Calculated properties

SiClI2 adsorbed on Si-terminated HfSi(210) (axes b < c < a) was studied in RPBE//rev-vdW-DF2 (remark: the same calculation in rev-vdW-DF2 missed its lab check; some starts fell apart, so it may be short-lived), where its formation energy (against HCl(g), SiH4(g), HI(g) and H2(g)) equals -3.16 eV.
A Zn atom (bonded to 4 O; 3.44 Å from the defect) at an O vacancy with one H 2.1 Å away (charge -1; as H on metal; the missing O was bonded to 3 In; the metals nearest to the vacant site are In at 1.7 Å, In at 1.8 Å, In at 2.2 Å, In at 3.6 Å and In at 3.9 Å) in amorphous indium zinc oxide with an atomic In:Zn ratio of 5:1 was studied in HSE06 on r2SCAN geometries (remark: such values missed their lab check; a learned potential made the glass; the structure isn't a minimum in HSE06; metals trap two of the electrons, and in HSE06 such forms are almost never as stable as charge +1; the sign means little, as η is near 1), where its quadrupole coupling C_Q of ⁶⁷Zn equals -34.6 MHz.
The reaction N2H4(g) + C2H5* → N2H3* + C2H6(g) (exchange with a surface group; the molecule's H atom bonds to the surface group's C atom, and the rest of the molecule stays on the surface) at a surface Al atom on otherwise H-covered AlN(0001) (H on three top atoms in four, a neighbouring Al bears H, 1.00 nm² cell) was studied in r2SCAN+rVV10 (remark: the surface rearranged as it relaxed; charges from the smooth valence density), where its Bader charge of the reacting Al atom at the transition state equals 2.40 e, its Bader charge of the reacting C atom at the transition state equals -0.39 e, its Bader charge of the reacting N atom at the transition state equals -1.09 e and its Bader charge of the reacting H atom at the transition state equals 0.43 e.
Within PBEsol on HSE06 geometries, Co at the Zr position (Co(Zr)) in monoclinic ZrO₂ [P2₁/c, #14] (charge +1, spin 2, about C1 symmetry, nucleus: Zr with 7 O at 2.04 to 2.28 Å, 3.15 Å from the atom with the most spin) (remark: hardly checked against measurements for such a metal; a lower, rearranged state exists; the ground state is unsure; another electronic state than HSE06's; the isotropic part is numerically unsure by about 3 MHz; the isotropic part lacks core polarization) is found to have an isotropic ⁹¹Zr hyperfine coupling a of -2.45 MHz.
Within ωB97X-D3(BJ), the vapor-phase oxidative addition Ir(Me-amd)(CO) + Si₂H₆ ⟶ Ir(Me-amd)(SiH₃)₂(CO) (Me-amd: N,N'-dimethylacetamidinate) is found to have a reaction entropy at 298 K and 1 bar of -181.2 J/(mol K) and a zero-point contribution to the reaction enthalpy of 8.4 kJ/mol.
Within r²SCAN, the P-Be pair (P(In)–Be(In)) in zinc-blende InP (charge +1, Cs symmetry, local vibrational mode: the 3rd highest of 14 found about its light atoms) (remark: further local modes may be missing; the cell may be too small) is found to have a harmonic wavenumber of 380 cm-1 and a harmonic wavenumber (64-site cell, one k-point) of 383 cm-1.
Within ωB97M-V/SMD//B3LYP-D4, the attack of F⁻(aq) that cleaves the Hf–O linkage in Hf(OH)₃–OSi(OH)₃ (a molecular model of hafnium silicate) (3 extra explicit H2O, [etchant] = 1 M, incoming ligand coordinates to the metal first) (remark: this method missed its lab check; includes the metal's uptake of water; the metal may hold too few waters; forms with a further bridge, which can be much lower, were left out) is found to have a Gibbs energy of the reactant complex relative to the separated reactants (25 °C) of -54.2 kJ/mol and a Gibbs energy of the first transition state relative to the separated reactants (Hf-F forms, 25 °C) of -18.1 kJ/mol.
Within GGA-PBEsol, 1L Al₂Se₂Te (α-In₂Se₃ prototype, bottom→top Se-Al-Te-Al-Se) (in a form with sixfold metals and the middle anion centred (AbCaB), on its own relaxed lattice) (remark: not checked against measurements; the gap closes away from the polar form, so it's sensitive to the k-mesh) is found to have an energy relative to the polar form of -130.13 meV per 5-atom cell.
A Ga atom (bonded to 4 O at 1.79 to 1.88 Å) (the lower in coupling of 2 such) in amorphous gallium zinc oxide with an atomic Ga:Zn ratio of 2:1 (melt-quench model no. 4, without defects) was studied in r²SCAN (remark: such values missed their lab check; a learned potential made the glass), where its quadrupole coupling C_Q of ⁷¹Ga equals -20.0 MHz and its field-gradient asymmetry η equals 0.51.
an adjacent Nb-on-Mo and Cl-on-S substitution pair in suspended monolayer 2H-MoS₂ was studied in rev-vdW-DF2 (remark: not checked against measurements), where its formation energy when neutral (from bcc Nb, Cl2 gas, bcc Mo and α-S) equals -0.88 eV.
the reaction SiHF3* → SiF3* + H* on Rh(100) was studied in harmonic transition-state theory on RPBE//rev-vdW-DF2 (remark: it probably has a faster way to split; no saddle was found on the path; the reactant is unbound in this method, so this means little), where its log10 of the forward rate constant in s⁻¹ (200 °C) equals 13.0, its log10 of the forward rate constant in s⁻¹ (300 °C) equals 13.1 and its log10 of the forward rate constant in s⁻¹ (400 °C) equals 13.1.
Within rev-vdW-DF2//r2SCAN+rVV10, the reaction I(g) → I(surface) on clean Nb(110) surface after uptake of 4.3 I atoms/nm² (cell area 0.92 nm²) (remark: r2SCAN+rVV10 missed its lab check) is found to have a mean reaction energy (from zero up to this coverage) of -3.99 eV.
AlH(CH₃)₂* → AlH(CH₃)* + CH₃* over NiAl(110) terminated by Al and Ni, PF₃ precoverage 3.2 nm⁻² (A = 0.94 nm²) was studied in optB88-vdW//rev-vdW-DF2 (remark: this method puts whole depositions too far uphill), where its reaction energy (each species adsorbed separately) equals -0.01 eV.
Within RPBE, diffusion of the Si vacancy along the (112)[1-10] symmetric tilt grain boundary in C11b MoSi2 (remark: not checked against measurements) is found to have a segregation energy from the same defect in bulk MoSi2 (negative if bound) of -1.33 eV.
Within DD-PBE0 on HSE06 geometries, the Li-Ge pair (Li(Ga)–Ge(Ga)) in alpha-GaN (charge +1, spin 1, about C1 symmetry, nucleus: Ga with 4 N at 1.92 to 1.96 Å, 1.94 Å from the atom with the most spin) (remark: the isotropic part lacks core polarization) is found to have an isotropic ⁶⁹Ga hyperfine coupling a of -49.3 MHz and an axial ⁶⁹Ga hyperfine coupling b (A∥ = a + 2b) of 0.66 MHz.
B-site Cu in cubic BN [F-43m, No. 216] (total magnetic moment 3 μB for q = +1 and 2 μB for q = 0) was studied in DD-r2SCAN, where its transition level above valence band (+1/0) equals 1.03 eV and its transition level below conduction band (+1/0) equals 5.65 eV.